First-principles data

α-Al<sub>2</sub>O<sub>3</sub> (R-3c), hydrogen–silicon complex (H<sub>i</sub>–Si<sub>Al</sub>), charge -1, spin 1/2, about C3 symmetry, nucleus: Al with 6 O at 1.84 to 1.98 Å, 3.2 Å from the atom with the most spin, mean of 3 alike / HSE (remark: the isotropic part lacks core polarization) / ²⁷Al isotropic hyperfine coupling constant 7.85 MHz / b(²⁷Al) = (A<sub>∥</sub> − A<sub>iso</sub>)/2 0.84 MHz
gaseous SbH2Br, name: bromodihydridoantimony / r²SCAN-D4//ωB97X-D3(BJ) (remark: not checked against measurements) / VIE 9.51 eV / IP_ad (cation rearranges during geometry optimization) 9.13 eV / EA (vertical) 0.33 eV / adiabatic electron affinity (EA_a) 1.22 eV / anion VDE 2.05 eV
tetragonal HfSiO<sub>4</sub> (I4<sub>1</sub>/amd), silicon-site vacancy, net spin 1 μB at charge -1 and 2 μB at charge -2, in a metastable form at charge -1 / HSE (remark: may be a broken-symmetry spin state; one charge is never the lowest (negative U); the spin is unsure; such barriers missed their lab check, and real ones can be far lower) / hole capture barrier E<sub>b</sub> (classical, CCD, initial charge state q = -2) 0.50 eV / activation barrier for capture of a hole at charge -2, Marcus model 0.18 eV
a-GaZnO (Ga:Zn = 1:5), O atom (bonded to 4 Zn; 2.81 Å from the defect) at an O vacancy holding two H (charge +2; as one H on metal and a hydroxyl; the missing O was bonded to 4 Zn; nearest metals Zn at 2.1 Å, Zn at 2.2 Å, Zn at 2.3 Å, Zn at 2.8 Å and Zn at 3.7 Å) / HSE06 on r²SCAN geometries (remark: such values missed their lab check; a learned potential made the glass) / C_Q(¹⁷O) 2.72 MHz
single-atom F adsorbate on the Rh(111) facet / detailed balance with unit sticking on RPBE//rev-vdW-DF2 (remark: the same calculation in rev-vdW-DF2 missed its lab check on binding energies) / log10 k<sub>des</sub> (s⁻¹) at 200 °C -19.7 / log10 k<sub>des</sub> (s⁻¹) at 300 °C -13.7 / log10 k<sub>des</sub> (s⁻¹) at 400 °C -9.6
scission of SiHCl<sub>2</sub>* into SiCl<sub>2</sub>* and H* on Si-terminated MnP-type RhSi(011) (cell axes ordered b < a < c) / optB88-vdW//rev-vdW-DF2 (remark: not checked against measurements) / energy change of the surface reaction, each species adsorbed on its own -0.20 eV
a-GaZnO (Ga:Zn = 5:1), Ga atom (neighbours O at 1.85, 1.92, 1.93, 1.98 and 2.02 Å; nearest metal Ga at 2.79 Å; 4.83 Å from the defect) at an O vacancy (charge +1; the missing O was bonded to 3 Ga and 1 Zn; nearest metals Ga at 1.6 Å, Ga at 1.9 Å, Zn at 2.6 Å, Ga at 2.8 Å and Ga at 3.6 Å) / r²SCAN (remark: not checked against measurements; a learned potential made the glass; this method's Ga and In couplings were 30 to 70% too small in two measured radicals; the isotropic part lacks core polarization; this form is never the stable one in HSE06) / ⁶⁹Ga isotropic HFC constant 16.2 MHz / smallest-magnitude principal value of the ⁶⁹Ga hyperfine tensor 15.3 MHz / ⁶⁹Ga HFC tensor principal value of intermediate magnitude 15.3 MHz / principal value of A(⁶⁹Ga) with the largest magnitude 17.9 MHz
tetragonal P42/nmc phase of HfO<sub>2</sub> with 1.56% of the O sublattice left vacant without charge compensation, stress-free, Hf32O63 cell / GGA-PBEsol (remark: not checked against measurements) / one third of the trace of the optical dielectric tensor 5.36